Simulation summary

According to r2SCAN+rVV10, HgSiTe3 [C2/m] has a computed minimum direct band gap of 1.33 eV and a computed E_gap with SO coupling of 0.70 eV. At the hybrid DFT (HSE06) level, Sr3TcO6 [P21/c] shows a computed minimum direct band gap of 1.24 eV. According to hybrid DFT (HSE06), Li5(PO4)F2 [Amm2] has a computed minimum direct band gap of 8.73 eV and a computed E_gap with SO coupling of 8.29 eV. At the hybrid DFT (HSE06) level, C7H5ClN2O [P2_1/c, No. 14] shows a computed minimum direct band gap of 4.48 eV and a computed E_gap with SO coupling of 4.17 eV. According to hybrid DFT (HSE06), BaGdCl5 [C2/c] has a computed minimum direct band gap of 5.23 eV. According to hybrid DFT (HSE06), AmTiSbO6 [P312] has a computed minimum direct band gap of 3.17 eV. According to hybrid DFT (HSE06), Ba2CaN6Re2 [C2/m, No. 12] has a computed minimum direct band gap of 3.04 eV, a computed E_gap with SO coupling of 2.82 eV and a computed SOC-corrected minimum direct gap of 2.99 eV. According to hybrid DFT (HSE06), ordered Hg0.5Zn0.5Cl [I4/mcm, No. 140] has a computed minimum direct band gap of 1.10 eV, a computed E_gap with SO coupling of 0.85 eV and a computed SOC-corrected minimum direct gap of 1.05 eV. At the hybrid DFT (HSE06) level, F5MgV [P2_1/c, No. 14] shows a computed minimum direct band gap of 3.67 eV. According to hybrid DFT (HSE06), Ca2MnN4Tc [Pmmn, No. 59] has a computed minimum direct band gap of 1.21 eV. At the hybrid DFT (HSE06) level, C21H40N8O11 [P1, No. 1] shows a computed minimum direct band gap of 5.94 eV and a computed E_gap with SO coupling of 5.94 eV. According to DFT (r2SCAN), O6Pb2TaY [C2/m, No. 12] has a computed minimum direct band gap of 2.62 eV and a computed E_gap with SO coupling of 2.18 eV. According to hybrid DFT (HSE06), CaCoN4Ta2 [Cmcm, No. 63] has a computed minimum direct band gap of 0.24 eV. According to hybrid DFT (HSE06), AtPoRh [C2/m, No. 12] has a computed minimum direct band gap of 0.79 eV and a computed E_gap with SO coupling of 0.00 eV. At the hybrid DFT (HSE06) level, Ge3Se2Te [P2_1/m, No. 11] shows a computed minimum direct band gap of 0.99 eV, a computed E_gap with SO coupling of 0.42 eV and a computed SOC-corrected minimum direct gap of 0.95 eV. At the hybrid DFT (HSE06) level, NaLaCr2O8 [I-4m2] shows a computed minimum direct band gap of 3.70 eV and a computed E_gap with SO coupling of 3.70 eV. At the hybrid DFT (HSE06) level, ordered Cs0.5Rb0.5I [P4/mmm, No. 123] shows a computed minimum direct band gap of 4.93 eV, a computed E_gap with SO coupling of 4.57 eV and a computed SOC-corrected minimum direct gap of 4.57 eV. According to hybrid DFT (HSE06), BaCd(CO3)2 [R-3] has a computed minimum direct band gap of 5.71 eV and a computed E_gap with SO coupling of 5.46 eV. At the hybrid DFT (HSE06) level, BiCs2Mg2Sb [P4mm, No. 99] shows a computed minimum direct band gap of 1.33 eV, a computed E_gap with SO coupling of 0.76 eV and a computed SOC-corrected minimum direct gap of 0.87 eV. According to hybrid DFT (HSE06), C2H3N3O4SZn [P-1, No. 2] has a computed minimum direct band gap of 6.48 eV and a computed E_gap with SO coupling of 6.48 eV. At the r2SCAN+rVV10 level, K2Sc2Se6Sn [C2/m, No. 12] shows a computed minimum direct band gap of 1.33 eV and a computed E_gap with SO coupling of 0.82 eV. At the r2SCAN+U level, Br6K2RbU [R3, No. 146] shows a computed minimum direct band gap of 2.62 eV and a computed E_gap with SO coupling of 2.39 eV. At the GW (G0W0@r2SCAN) level, orthorhombic GaO5ScSr2 shows a computed minimum direct band gap of 5.16 eV, a QP weight at the VBM of 0.77, a renormalisation factor Z at the conduction-band minimum of 0.84, a computed E_gap with SO coupling of 5.15 eV and a computed SOC-corrected minimum direct gap of 5.16 eV. According to hybrid DFT (HSE06), Cs3CaCd2F9 [P-3m1] has a computed minimum direct band gap of 6.58 eV and a computed E_gap with SO coupling of 6.57 eV.